Formula  Case  Theory  Remark  Quadrupole interaction constant C_Q of the ⁷¹Ga nucleus [MHz]
amorphous InGaZnO4 of low density (4.75 g/cm³)  Ga atom (bonded to 4 O; 2.44 Å from the defect) at interstitial H (charge +1; as a hydroxyl; nearest metals Ga at 2.4 Å, In at 2.7 Å, Zn at 2.9 Å, In at 2.9 Å and Zn at 3.2 Å)  HSE06 on r2SCAN geometries  such values missed their lab check; a learned potential made the glass  27.0